SSe7Zn8 in P3m1, trigonal, P-on-Se substitution (site 3 of 7), site fraction 1/21 / DFT-HSE06 / calculated largest spacing between adjacent energy levels near the Fermi level 2.102 eV / calculated energy gap between occupied and unoccupied states 0.000 eV
δ-Al3Pd2, Ir-on-Al substitution (6-fold site), site fraction 1/18 / DFT-r2SCAN / substitution energy E_sub 2.70 eV
Cs3FH2 in P-3m1, trigonal, neutral Li interstitial, 24-atom supercell, referenced to the pure elements / r²SCAN+D3(BJ)-ATM / ΔEf 1.08 eV
AgPt4Zn5 in P4/mmm, tetragonal, (101) surface plane, 8.4-Å-thick slab / DFT-HSE06 (remark: doubtful: it includes the strain energy of another functional's geometry) / specific surface energy 1.61 J m-2
Ba2CaSe4Sr in P2/m, monoclinic, neutral Ba self-interstitial, 32-atom supercell, referenced to the pure elements / SevenNet-l3i5 (machine-learned potential) / ΔEf 1.05 eV
Ga2Mn5Zn in I4/mmm, tetragonal, (100) surface plane, 3.8-Å-thick slab / MACE-MPA-0 (machine-learned potential) / specific surface energy 1.56 J m-2
ZrMoGe in Pnma, (001) surface, 12.4 Å film / r²SCAN+SOC / DOS near EF (about ±0.2 eV) 0.575 states/eV per atom
CaZnIn in P-62m / DFT-r2SCAN / DOS near EF (about ±0.2 eV) 0.532 states/eV per atom
AgCoCu3 in R3m, rhombohedral, neutral vacancy on the Co sublattice, 35-atom supercell, referenced to the pure elements / PET-OMat-S (machine-learned potential) / ΔEf 1.25 eV
Al4Mo in I4/m, tetragonal, (100) surface plane, 13.1-Å-thick slab / SevenNet-0 (machine-learned potential) / specific surface energy 1.45 J m-2
Co4FeNi8 in C2/m, monoclinic, (110) surface plane, 9.5-Å-thick slab / DFT-HSE06 (remark: doubtful: the cells may be in different spin or electronic states, so their differences needn't come from the stated change) / DOS near EF (about ±0.2 eV) 0.220 states/eV per atom / spin polarization P close to the Fermi level -8.16 % / largest on-site spin moment 3.384 μB
RbKAgP in P21/m, neutral Rb-on-Ag antisite, 32-atom cell / mTASK / calculated largest spacing between adjacent energy levels near the Fermi level 1.807 eV / calculated energy gap between occupied and unoccupied states 1.807 eV
Al3InN4 in Amm2, orthorhombic, neutral vacancy on the N sublattice (next to 3 Al and 1 In), supercell of 32 atoms / r²SCAN+D3(BJ)-ATM / net spin magnetisation per cell 1 μB / largest on-site spin moment 0.052 μB
S4TeZn5 in I-4, tetragonal, (100) surface plane, 4.3-Å-thick slab / MACE-MPA-0 (machine-learned potential) / specific surface energy 0.57 J m-2
AuPt3 in Pmmm, orthorhombic, neutral vacancy on the Pt sublattice (next to 2 Au and 10 Pt), supercell of 32 atoms / DFT-r2SCAN / average nearest-neighbor outward relaxation at the defect site -0.051 Å / largest host-atom relaxation distance 0.112 Å
As4Co4Fe2MnTa in Pm, monoclinic / DFT-PBEsol / magnetic moment 0.69 μB per atom